Simulation summary

With r2SCAN with HSE06 band edges + a polaron self-interaction correction, we obtain for a Rh_Si center in 3C-silicon carbide (optimal growth conditions for doping, Rh at -1.1 eV and Si at -0.59 eV on a chemical-potential scale where the pure elements are 0) (remark: not checked against measurements) a defect formation energy of the 0 charge state for EF at the valence band edge of 4.60 eV.